crystal	space group	system	theory	result
HgCd2SeS2	Cmc21	-	r²SCAN+rVV10	density 5.98 g/cm³; energy above competing phases 29 meV/atom; cohesive energy 2.62 eV/atom
Mn3Co4Al	I4/mmm, No. 139	-	r2SCAN	density 7.79 g/cm³; energy above competing phases 45 meV/atom; cohesive energy 4.25 eV/atom; states at Fermi level 0.52 per eV per atom
Sc3ReO	C2/m, No. 12	-	r2SCAN	bulk modulus 132 GPa
(100) Mg2SnGeN4 surface	Pc, No. 7	-	r2SCAN	surface energy 1.8 J/m²
HfTa2C3	Immm, No. 71	-	r2SCAN	volume 12 Å³ per atom
CaNi3Zn2	Cmmm, No. 65	spin-orbit: if heavy	r2SCAN	phonon-limited resistivity at 300 K along the best direction in r2SCAN, with any correction for spin-orbit coupling 11.20 μΩ cm; ratio of the highest to the lowest resistivity by direction in r2SCAN, with any correction for spin-orbit coupling 1.52; phonon-limited resistivity at 77 K by Ziman's formula in r2SCAN, with any correction for spin-orbit coupling 2.01 μΩ cm; rise of the phonon-limited resistivity with temperature at 300 K in r2SCAN, with any correction for spin-orbit coupling 0.364 % per K; Drude lifetime of the electrons at 300 K 23.6 fs; plasma energy in r2SCAN 3.96 eV
(012) Ba2CuSn3 surface	Fmmm, No. 69	-	r2SCAN	surface energy 0.6 J/m²
SmAg2Ge2	I4/mmm	-	r2SCAN	resistivity at 300 K 16 μΩ cm